Calculated properties

1. zinc-blende Si0.5Ge0.5: PET-OMat-S (machine-learned potential) volume per atom 22.0 Å³ per atom
2. Si4Ge3C (space group P-43m), Al substituting for Si, 12.5% Al: DFT (PBEsol) lattice parameter along the a axis 5.249 Å, average distance from the impurity site to its closest neighbour 2.019 Å, relative change in volume per atom 0.910 %
3. InAl2Sb3 (space group P3m1), (11-20) surface, 8.9 Å film: DFT (r2SCAN) electron affinity (EA) 3.96 eV
4. ordered Ta0.5Nb0.5SSe, neutral tantalum monovacancy (VTa) in a sheet, 36 atoms per supercell: DFT (PBEsol) WF 5.16 eV
5. K2GeAs2 (space group C2/c), tin substitutional on arsenic (SnAs), 1/12 substitution: DFT (PBE) lattice parameter along the a axis 9.797 Å, lattice constant b 13.62 Å, c-axis lattice parameter 6.716 Å, mean dopant-site bond length (CN = 2) 2.709 Å, relative change in volume per atom 2.127 %
6. TaMoS2Se2 (space group P3m1): DFT-LDA (remark: doubtful) N(E) within ~0.4 eV of EF 0.360 states/eV per atom
7. PbCdSnSe3 (space group Cm): PET-OMat-S (machine-learned potential) Voigt–Reuss–Hill shear modulus 17.24 GPa, E_VRH 44.43 GPa, highest Γ-point phonon frequency of the simulation cell 146.0 cm⁻¹, Poisson's ratio from the Hill-averaged bulk and shear moduli 0.289, longitudinal wave velocity of the polycrystalline aggregate 2.914 km/s, polycrystalline transverse sound velocity 1.588 km/s
8. ZrNbO4 (space group P-4m2), Hf substituting for Zr, 1 in 4: rSCAN (remark: doubtful) N(E) within ~0.4 eV of EF 0.504 states/eV per atom